Calculated properties

La8Ge5Sb (space group I-4, no. 82), neutral V_La (9-fold site), 28-atom supercell, referenced to the pure elements by DFT-PBEsol -> formation enthalpy 2.7 eV
NbMnPt14 (space group P4/mmm, no. 123), neutral V_Pt (site 5 of 5), 32-atom supercell, referenced to the pure elements by DFT-r2SCAN -> formation enthalpy 1.4 eV
Fr2GeP2 (space group Ibam, no. 72), neutral Ge_P, 30-atom supercell, referenced to the pure elements by GAM (remark: doubtful: it includes the strain energy of another functional's geometry) -> formation enthalpy 1.2 eV
Hf2Pd (space group Fd-3m), neutral Pd vacancy, 24-atom cell, Pd-rich by DFT-r2SCAN -> formation enthalpy 3.1 eV
YNiGe (space group Pnma, no. 62), neutral V_Ge, 24-atom supercell, referenced to the pure elements by DFT (LDA) (remark: doubtful: it includes the strain energy of another functional's geometry) -> formation enthalpy 3.2 eV
In4As3Sb (space group P-4m2, no. 115), neutral V_In (next to 2 As and 2 Sb), 32-atom supercell, referenced to the pure elements by DFT-HSE06 (remark: doubtful: it includes the strain energy of another functional's geometry) -> formation enthalpy 3.5 eV
cubic potassium copper trifluoride, neutral V_F, 40-atom supercell, referenced to the pure elements by DFT-PBEsol -> formation enthalpy 3.0 eV
ZnPVO5 (space group C2/c, no. 15), neutral v_Zn, 32-atom supercell, referenced to the pure elements by DFT-HSE06 -> formation enthalpy 2.5 eV
Ti3Rh2In3 (space group P-62m, no. 189), neutral B_i, 24-atom supercell, referenced to the pure elements by DFT-r2SCAN -> formation enthalpy 0.8 eV
MgRh2Al (space group Fm-3m), neutral C interstitial, 32-atom cell, from the pure elements by DFT (LDA) (remark: doubtful: it includes the strain energy of another functional's geometry) -> formation enthalpy 2.5 eV
MnRh5 (space group P4/mmm, no. 123), neutral V_Rh (site 2 of 3), 48-atom host supercell, Mn-rich regime by DFT-r2SCAN -> formation enthalpy 1.7 eV
Zr5Pb3O (space group P6_3/mcm, no. 193), neutral Pb_Zr (17-fold site), 36-atom supercell, referenced to the pure elements by WC (remark: doubtful: it includes the strain energy of another functional's geometry) -> formation enthalpy 2.1 eV
Ca3PdGa3Ge2 (space group P31m, no. 157), neutral Ge_Pd, 54-atom supercell, referenced to the pure elements by r²SCAN+D3(BJ)-ATM (remark: doubtful: it includes the strain energy of another functional's geometry) -> formation enthalpy 0.8 eV
Cd2HgZnTe4 (space group Pmm2, no. 25), neutral V_Zn, 32-atom supercell, referenced to the pure elements by DFT-PBEsol (remark: doubtful) -> formation enthalpy 1.9 eV
Ti2Ta5Nb (space group I4/mmm, no. 139), neutral Ta_Nb, 32-atom supercell, referenced to the pure elements by DFT-HSE06 (remark: doubtful: it includes the strain energy of another functional's geometry) -> formation enthalpy 0.0 eV
LaPtAs (space group P63/mmc), neutral La vacancy, 24-atom cell, from the pure elements by MACE-MPA-0 (machine-learned potential) -> formation enthalpy 4.5 eV
In3BiTe4 (space group I4/mmm, no. 139), neutral In_Te (next to 2 Bi and 4 In), 32-atom supercell, referenced to the pure elements by DFT-r2SCAN -> formation enthalpy 0.6 eV
Sc3Ir2NiSn3 (space group P31m, no. 157), neutral Sn_Ir, 27-atom supercell, referenced to the pure elements by DFT-r2SCAN (remark: doubtful) -> formation enthalpy 2.1 eV
Ge6SSe3Te2 (space group P1, no. 1), neutral Ge_Se (site 1 of 3), 36-atom supercell, referenced to the pure elements by DFT-PBEsol -> formation enthalpy 1.5 eV
CsFeMo2O8 (space group P-3, no. 147), neutral Cs_i, 36-atom supercell, referenced to the pure elements by r²SCAN+rVV10 (remark: not the ground state; doubtful: it includes the strain energy of another functional's geometry) -> formation enthalpy -1.8 eV
CaWO4 (space group P2/c), neutral Ar interstitial, 24-atom cell, from the pure elements by DFT-HSE06 -> formation enthalpy 5.3 eV
La4AsTe3 (space group R-3m, no. 166), neutral V_La (next to 3 As and 3 Te), 32-atom supercell, referenced to the pure elements by DFT-HSE06 (remark: doubtful: it includes the strain energy of another functional's geometry) -> formation enthalpy 3.2 eV
ScZr4 (space group C2/m), neutral Zr interstitial, 30-atom cell, Sc-rich by DFT-HSE06 (remark: doubtful: it includes the strain energy of another functional's geometry) -> formation enthalpy 2.6 eV
La2Co3PtAs4 (space group P-4m2, no. 115), neutral Co_La, 30-atom supercell, referenced to the pure elements by DFT-PBEsol -> formation enthalpy 5.5 eV